Simulation summary

According to HSE, the Pd2CaGeSi(100) surface (I4mm) (6.3 Å slab) has a vacuum work function of 3.87 eV.

At the r²SCAN level, Ga substituting for B in TbIr3B2 (P6/mmm) (1 in 12) (remark: doubtful: it includes the strain energy of another functional's geometry) shows a ΔE_sub of 0.15 eV.

According to r2SCAN+rVV10, the Al3CoRhRu(11-20) surface (P3m1) (6.2 Å slab) (remark: doubtful: it includes the strain energy of another functional's geometry) has an E_surf of 2.71 J/m2.

According to HSE, Bi substituting for Pb (site 2 of 3) in MgPb3Sn2Se6 (P3m1) (11.1% Bi) has a calculated E_gap (HOMO-LUMO) of 0.000 eV.

According to revTPSS, Ga3In2PSb4 (Cm) has a calculated E_gap (HOMO-LUMO) of 0.000 eV.

As measured, undoped Ta4Ba5O15 (hexagonal layered perovskite, P-3m1) has an optical gap of 3.97 eV (powder, 298 K, UV-vis diffuse reflectance). According to revPBE0, oxygen-site sulfur (site 1 of 3) in hexagonal perovskite Ta4Ba5O15 (sublattice concentration 1/15) has a calculated max. energy gap near E_F of 4.089 eV and a calculated E_gap (HOMO-LUMO) of 4.089 eV.

According to r²SCAN, Mg10SeSTe8 (C222) has a directional harmonic mean hole mass ⟨1/m_h*⟩⁻¹ of 0.531 mₑ and a Mg5STe4–Mg5SeTe4 mixing energy (I-4m2 endmembers as reference) of -0.109 meV per atom.

According to r²SCAN, strontium nitride fluoride (Fd-3m) (remark: doubtful) has a directional harmonic mean hole mass ⟨1/m_h*⟩⁻¹ of 5.522 mₑ.

At the sX-LDA level, the (010) surface of CuSnBiTe3 (P21/m) (8.5 Å film) (remark: doubtful: this k-mesh is coarse for a metal) shows an EA of 4.06 eV.

According to r²SCAN, the Ni3Pd2Co2(010) surface (Imm2) (8.8 Å slab) has a vacuum work function of 4.68 eV.

At the r2SCAN+SOC level, the InRh2Ba(11-20) surface (R-3m) (11.5 Å slab) (remark: doubtful: it includes the strain energy of another functional's geometry) shows an E_surf of 0.97 J/m2.

At the GGA-PBEsol level, ordered CoIn0.25Al0.75 (Pmmm) shows a mean density of states in a window of roughly ±0.4 eV centred on E_F of 0.591 states/eV per atom.

According to SOGGA, palladium-site silver in delta-Al3Pd2 (sublattice concentration 1/18) has a ΔE_sub of 1.69 eV.

According to HSE, tin-site indium (next to 2 Ge and 2 Si) in Sn2GeSi9 (P1) (sublattice concentration 1/4) (remark: doubtful) has a ΔE_sub of 0.52 eV.

According to v2-sregTM, the Ga2ZnBa8(110) surface (C2/m) (11.0 Å slab) has a mean density of states in a window of roughly ±0.2 eV centred on E_F of 1.175 states/eV per atom.

At the r²SCAN level, niobium-site arsenic in L12 Ru3Nb (Pm-3m) (sublattice concentration 1/8) (remark: doubtful) shows a ΔE_sub of 1.70 eV.

According to r²SCAN, a neutral vacancy on the aluminum sublattice in AlV3 (Cmmm) (36-atom host supercell, Al-rich regime) has a defect formation enthalpy ΔH_f of 2.11 eV.

At the r²SCAN level, vanadium-site iron (site 1 of 3) in V3HfO8 (Pmmm) (sublattice concentration 1/9) shows a unit-cell parameter a of 3.040 Å, a lattice constant b of 6.432 Å, a c-axis lattice parameter of 6.468 Å, an average distance from the impurity site to the 6 nearest atoms of 2.007 Å and a per-atom volume change ΔV/V_0 of 0.194 %.

At the DFT-LDA level, Ag4Sr2Te3S (Amm2) (remark: doubtful: it includes the strain energy of another functional's geometry) shows a formation enthalpy of -0.70 eV/atom.

According to vdW-DF-C09, Mg4Co (I4/m) has a mean density of states in a window of roughly ±0.4 eV centred on E_F of 0.565 states/eV per atom.

According to MACE-MPA-0+D3(BJ) (machine-learned potential), a neutral vacancy on the phosphorus sublattice (site 5 of 5) in Ga6InP5As2 (R3m) (42-atom simulation cell, with respect to the elemental phases) has a defect formation enthalpy ΔH_f of 2.87 eV.

At the r²SCAN level, a neutral vacancy on the polonium sublattice in antifluorite potassium polonide (24-site supercell) shows a calculated max. energy gap near E_F of 1.463 eV and a calculated E_gap (HOMO-LUMO) of 0.550 eV.

At the HSE level, a (110) thin film of BiPdGd (approx. thickness 12 Å, La instead of the outermost Gd) shows a magnetic moment per atom of 1.40 μ_B/atom.

At the MS0 level, the MgBaO2(010) surface (Pnma) (8.7 Å slab) shows an EA of 1.22 eV.